Computed values

Task: estimate the r2SCAN + Kubo-Greenwood on PBEsol geometries result for randomly placed As atoms on Ru sites in Ru (P63/mmc) (3.1 per 100 lattice sites, atoms at rest, averaged over directions).
Answer: electrical resistivity in the T → 0 limit 26.4 micro-ohm cm and residual resistivity per unit defect concentration 8.4 μΩ cm per % of sites

Task: estimate the LDA + Kubo-Greenwood on PBEsol geometries result for randomly placed Ga atoms on Si sites in TiSi2 (Fddd) (11.9 per 100 lattice sites, or 18% of the Si sites, atoms at rest, averaged over directions).
Answer: electrical resistivity in the T → 0 limit 23.5 micro-ohm cm and residual resistivity per unit defect concentration 2.0 μΩ cm per % of sites

Q: What does PBEsol + Kubo-Greenwood give for randomly distributed substitutional As on Ir sites in Ir (Fm-3m) (N_defects/N_sites = 2.9/100, static ions, directional average) (remark: spin-orbit coupling, which is left out, would probably raise it)?
A: The electrical resistivity in the T → 0 limit is 14.5 micro-ohm cm and the residual resistivity per unit defect concentration is 5.0 μΩ cm per % of sites.

Task: estimate the r2SCAN + Kubo-Greenwood on PBEsol geometries result for randomly distributed substitutional Mo on W sites in W (Im-3m) (N_defects/N_sites = 6.0/100, static ions, directional average) (remark: the extrapolation to zero broadening is over 20% unsure; may be somewhat high, as the method gives the perfect crystal a resistivity too; spin-orbit coupling, which is left out, would probably raise it).
Answer: electrical resistivity in the T → 0 limit 0.44 micro-ohm cm and residual resistivity per unit defect concentration 0.073 μΩ cm per % of sites

Task: estimate the PBEsol + Kubo-Greenwood result for randomly distributed substitutional Ru on Ta sites in Ta (Im-3m) (N_defects/N_sites = 3.0/100, static ions, directional average).
Answer: electrical resistivity in the T → 0 limit 5.5 micro-ohm cm and residual resistivity per unit defect concentration 1.8 μΩ cm per % of sites

Task: estimate the PBEsol + Kubo-Greenwood result for antisite mixing between the sublattices of RuAl (Pm-3m) (long-range order 0.91, with 1 for full order and 0 for random, initialized ferromagnetically, frozen ions, averaged over directions, 1/ρ = 1/ρ↑ + 1/ρ↓) (remark: not checked against measurements; spin mixing could raise it).
Answer: electrical resistivity in the T → 0 limit 44.1 micro-ohm cm

Task: estimate the PBEsol + Kubo-Greenwood result for randomly placed Zn atoms on Co sites in CoSi2 (Fm-3m) (5.8 per 100 lattice sites, or 17% of the Co sites, atoms at rest, averaged over directions) (remark: over 15% unsure, as the sampled cells differ; the extrapolation to zero broadening is over 20% unsure).
Answer: electrical resistivity in the T → 0 limit 19.3 micro-ohm cm and residual resistivity per unit defect concentration 3.3 μΩ cm per % of sites

Task: estimate the PBEsol + Kubo-Greenwood result for the amorphous phase of Ti45Si30N25 (melt-quench model, fixed atomic positions) (remark: the same calculation in r2SCAN missed its lab check on glasses; quenched so fast that a real film may be bonded otherwise; a learned potential made the glass).
Answer: resistivity at 0 K 211 micro-ohm cm

Task: estimate the PBEsol + Kubo-Greenwood result for randomly distributed substitutional Ru on Ni sites in NiAl (Pm-3m) (c = 6.1/100 per lattice site, or 12% relative to Ni sites only, static ions, directional average).
Answer: electrical resistivity in the T → 0 limit 28.7 micro-ohm cm and residual resistivity per unit defect concentration 4.7 μΩ cm per % of sites

Task: estimate the LDA + Kubo-Greenwood on PBEsol geometries result for randomly placed interstitial O atoms in Ni2Al3 (P-3m1) (12.0 per 100 lattice sites, begun near sites of Ni, with those atoms pushed between the sites instead, atoms at rest, averaged over directions) (remark: not checked against measurements; not fully relaxed).
Answer: electrical resistivity in the T → 0 limit 148 micro-ohm cm and residual resistivity per unit defect concentration 12 μΩ cm per % of sites

Task: estimate the LDA + Kubo-Greenwood on PBEsol geometries result for the amorphous phase of Ru45Si30N25 (melt-quench model, fixed atomic positions) (remark: the same calculation in r2SCAN missed its lab check on glasses; the true value may be far higher, owing to localization; its elements have begun to separate, so it may depend on the cell's size; quenched so fast that a real film may be bonded otherwise; not fully relaxed; a learned potential made the glass).
Answer: resistivity at 0 K 296 micro-ohm cm

Q: What does PBEsol + Kubo-Greenwood give for randomly distributed substitutional Pd on Cu sites in CuAl2 (I4/mcm) (c = 11.9/100 per lattice site, or 36% relative to Cu sites only, static ions, directional average)?
A: The electrical resistivity in the T → 0 limit is 9.2 micro-ohm cm and the residual resistivity per unit defect concentration is 0.77 μΩ cm per % of sites.

Q: What does PBEsol + Kubo-Greenwood give for the amorphous phase of Ta36Ti24N40 (melt-quench model, fixed atomic positions) (remark: the same calculation in r2SCAN missed its lab check on glasses; one sample is partly crystalline; a learned potential made the glass)?
A: The resistivity at 0 K is 220 micro-ohm cm.

Q: What does PBEsol + Kubo-Greenwood give for the amorphous phase of Ta36Si24C40 (melt-quench model, fixed atomic positions) (remark: the same calculation in r2SCAN missed its lab check on glasses; glasses richer in Si come out far too low; some light atoms bonded to each other; a learned potential made the glass)?
A: The resistivity at 0 K is 222 micro-ohm cm.

Task: estimate the r2SCAN + Kubo-Greenwood on PBEsol geometries result for randomly distributed substitutional Ge on Al sites in Al (Fm-3m) (N_defects/N_sites = 25.0/100, static ions, directional average).
Answer: electrical resistivity in the T → 0 limit 12.3 micro-ohm cm and residual resistivity per unit defect concentration 0.49 μΩ cm per % of sites

Q: What does PBEsol + Kubo-Greenwood give for randomly located oxygen interstitial defects (O_i) in TiAl (P4/mmm) (N_defects/N_sites = 5.9/100, static ions, directional average) (remark: not checked against measurements)?
A: The electrical resistivity in the T → 0 limit is 62.9 micro-ohm cm and the residual resistivity per unit defect concentration is 11 μΩ cm per % of sites.

Task: estimate the PBEsol + Kubo-Greenwood result for the amorphous phase of Ir65Ta35 (melt-quench model, fixed atomic positions) (remark: the same calculation in r2SCAN missed its lab check on glasses; a learned potential made the glass).
Answer: resistivity at 0 K 187 micro-ohm cm

Q: What does PBEsol + Kubo-Greenwood give for the amorphous phase of Ta60Ti15N25 (melt-quench model, fixed atomic positions) (remark: the same calculation in r2SCAN missed its lab check on glasses; a learned potential made the glass)?
A: The resistivity at 0 K is 181 micro-ohm cm.

Q: What does PBEsol + Kubo-Greenwood give for the amorphous phase of Ta72Ti18N10 (melt-quench model, fixed atomic positions) (remark: the same calculation in r2SCAN missed its lab check on glasses; a learned potential made the glass)?
A: The resistivity at 0 K is 143 micro-ohm cm.

Task: estimate the LDA + Kubo-Greenwood on PBEsol geometries result for randomly located oxygen interstitial defects (O_i) in Mo3Si (Pm-3n) (N_defects/N_sites = 3.1/100, static ions, directional average) (remark: not checked against measurements; the interstitials may not be on their most stable site; another site could change it twofold or more).
Answer: electrical resistivity in the T → 0 limit 43.5 micro-ohm cm and residual resistivity per unit defect concentration 14 μΩ cm per % of sites

Q: What does PBEsol + Kubo-Greenwood give for the amorphous phase of Ti30W45N25 (melt-quench model, fixed atomic positions) (remark: the same calculation in r2SCAN missed its lab check on glasses; its elements have begun to separate, so it may depend on the cell's size; a learned potential made the glass)?
A: The resistivity at 0 K is 173 micro-ohm cm.

Q: What does PBEsol + Kubo-Greenwood give for the amorphous phase of Co35W65 (melt-quenched, parallel starting moments, static atoms, Mott two-current combination) (remark: this method missed its lab check on glasses; spin mixing could raise it; not fully relaxed; a learned potential made the glass)?
A: The resistivity at 0 K is 122 micro-ohm cm.

Q: What does PBEsol + Kubo-Greenwood give for the amorphous phase of Mo48Si12N40 (melt-quench model, fixed atomic positions) (remark: the same calculation in r2SCAN missed its lab check on glasses; quenched so fast that a real film may be bonded otherwise; a learned potential made the glass)?
A: The resistivity at 0 K is 231 micro-ohm cm.

Task: estimate the r2SCAN + Kubo-Greenwood on PBEsol geometries result for randomly distributed substitutional Ta on W sites in WC (P-6m2) (c = 11.8/100 per lattice site, or 24% relative to W sites only, static ions, directional average).
Answer: electrical resistivity in the T → 0 limit 27.9 micro-ohm cm and residual resistivity per unit defect concentration 2.4 μΩ cm per % of sites

Task: estimate the PBEsol + Kubo-Greenwood result for the amorphous phase of Ir65Ti35 (melt-quench model, fixed atomic positions) (remark: the same calculation in r2SCAN missed its lab check on glasses; a learned potential made the glass).
Answer: resistivity at 0 K 161 micro-ohm cm

Task: estimate the PBEsol + Kubo-Greenwood result for the amorphous phase of Ta30Si45C25 (melt-quench model, fixed atomic positions) (remark: the same calculation in r2SCAN missed its lab check on glasses; glasses richer in Si come out far too low; some light atoms bonded to each other; not fully relaxed; a learned potential made the glass).
Answer: resistivity at 0 K 196 micro-ohm cm

Task: estimate the PBEsol + Kubo-Greenwood result for the amorphous phase of Ta45C30N25 (melt-quench model, fixed atomic positions) (remark: the same calculation in r2SCAN missed its lab check on glasses; the true value may be far higher, owing to localization; some light atoms bonded to each other; a learned potential made the glass).
Answer: resistivity at 0 K 287 micro-ohm cm

Q: What does PBEsol + Kubo-Greenwood give for randomly placed F atoms on Rh sites in RhAl (Pm-3m) (6.1 per 100 lattice sites, or 12% of the Rh sites, atoms at rest, averaged over directions) (remark: many defects may have changed form on relaxing)?
A: The electrical resistivity in the T → 0 limit is 120 micro-ohm cm and the residual resistivity per unit defect concentration is 20 μΩ cm per % of sites.

Task: estimate the r2SCAN + Kubo-Greenwood on PBEsol geometries result for randomly distributed substitutional Zn on Cu sites in Cu (Fm-3m) (N_defects/N_sites = 12.0/100, static ions, directional average).
Answer: electrical resistivity in the T → 0 limit 1.9 micro-ohm cm and residual resistivity per unit defect concentration 0.16 μΩ cm per % of sites

Task: estimate the PBEsol + Kubo-Greenwood result for the amorphous phase of Ti45N30O25 (melt-quench model, fixed atomic positions) (remark: the same calculation in r2SCAN missed its lab check on glasses; the true value may be far higher, owing to localization; a learned potential made the glass).
Answer: resistivity at 0 K 325 micro-ohm cm

Q: What does r2SCAN + Kubo-Greenwood on PBEsol geometries give for the amorphous phase of Ru72Si18O10 (melt-quench model, fixed atomic positions) (remark: this method missed its lab check on glasses; its elements have begun to separate, so it may depend on the cell's size; a learned potential made the glass)?
A: The resistivity at 0 K is 150 micro-ohm cm.

Q: What does LDA + Kubo-Greenwood on PBEsol geometries give for randomly located carbon interstitial defects (C_i) in CoSi (P213) (defect-to-lattice-site ratio 6.2:100, initial spin moments aligned parallel, no thermal displacements, directional average, majority and minority spin channels as parallel resistors) (remark: not checked against measurements; spin mixing could raise it; unreliable and perhaps mostly an artifact, as the method gives even the perfect crystal a sizable resistivity; the host has few or slow carriers, so it may be off severalfold; the interstitials may not be on their most stable site; another site could change it twofold or more; a cell changed shape, which a film might not allow; not fully relaxed)?
A: The electrical resistivity in the T → 0 limit is 364 micro-ohm cm and the residual resistivity per unit defect concentration is 58 μΩ cm per % of sites.